Computed values

According to r²SCAN, Y2EuO4 (space group Fd-3m, #227) has a phonon MFP at 50% of cumulative κ_L at room temperature from the Boltzmann transport equation with r2SCAN of 118.7 nm and a four-phonon scattering rate of heat-carrying phonons normalized to their total rate at room temperature (Boltzmann equation, r2SCAN functional) of 2.8 %. According to r²SCAN, A15 IrTi3 (space group Pm-3n, #223) has a maximum on-site magnetic moment of 0.34 Bohr magnetons, a magnetization of 0.07 T, a magnitude of the spin polarisation P at the Fermi energy of 1 % and an energy advantage of parallel spin alignment over the best alternative arrangement of -4 meV per magnetic atom.